{"formula": "Y2Se2Te", "sg": "Immm", "xc": "HSE", "lattice constant a [Å]": 4.237, "lattice constant b [Å]": 5.637, "lattice constant c [Å]": 13.46, "density [g/cm³]": 4.787, "mean distance to the nearest neighbour [Å]": 2.890, "shortest distance between two atoms [Å]": 2.846}